| Compound | Symmetry | System | Theory | Calculated smallest direct gap [eV] |
|---|---|---|---|---|
| MgLu2HfO6 | R-3 | on the lattice of MgLa2HfO6 | DFT-HSE06 | 5.304 |